{"formula": "rhombohedral ZnHg₄Se₂Te₃(112̄0) surface", "sg": "R3m", "case": "8.9 Å thick", "xc": "r2SCAN", "surface energy [J/m²]": 0.09}
{"formula": "Zr3CuAl3Si2", "sg": "P-62m", "case": "(10-10) surface, 17.4 Å film", "xc": "optB88-vdW", "remark": "doubtful: it includes the strain energy of another functional's geometry", "surface energy [J/m²]": 1.89}
{"formula": "hexagonal PdBaP(112̄0) surface", "sg": "P6₃/mmc", "case": "10.4 Å thick", "xc": "r2SCAN+SOC", "surface energy [J/m²]": 0.88}
{"formula": "hexagonal RuSc₆Ge₂(101̄0) surface", "sg": "P6̄2m", "case": "18.7 Å thick", "xc": "HSE06", "remark": "doubtful: it includes the strain energy of another functional's geometry", "surface energy [J/m²]": 1.27}
{"formula": "tetragonal Zr₅Hf₄Mg(101) surface", "sg": "P4/mmm", "case": "9.3 Å thick", "xc": "r2SCAN", "surface energy [J/m²]": 1.79}
{"formula": "MgZnO2", "sg": "P-4m2", "case": "(100) surface, 11.3 Å film", "xc": "LDA", "remark": "doubtful: it includes the strain energy of another functional's geometry", "surface energy [J/m²]": 1.41}
{"formula": "Co2AgAl4", "sg": "R-3m", "case": "(11-20) surface, 5.6 Å film", "xc": "MACE-MPA-0 (machine-learned potential)", "surface energy [J/m²]": 1.35}
{"formula": "rhombohedral Mo₂W₃Ta₂(0001) surface", "sg": "R3̄m", "case": "12.9 Å thick", "xc": "PBEsol", "surface energy [J/m²]": 4.18}